With PBEsol on r²SCAN+rVV10 geometries, we obtain for a vacuum-separated Hf0.5Zr0.5O2 (110) slab containing 12 cation planes and constructed from the tetragonal structure (space group P42/nmc) (indexed on a 3.6 × 3.6 × 5.2 Å cell, Hf and Zr in alternate planes, bare) (remark: not checked against measurements; it may have no barrier to the lower form; only metastable) a size of the vacuum-level shift from one face to the other of 0.01 eV.

Calculations on an unsupported (01-11) film of hexagonal (P-3m1) La2O3, 6 cation layers thick (indexed on a 3.9 × 3.9 × 6.1 Å cell, 2×1 cell, with 8 H2O taken up on each face per 55 Å² cell) with r²SCAN+rVV10 (remark: not checked against measurements; some molecules are loosely bound and turn easily; sensitive to the arrangement of H) yield a size of the vacuum-level shift from one face to the other of 0.00 eV and an IE shift vs. bare film (from bulk Ev, avg. of both faces) of -0.09 eV.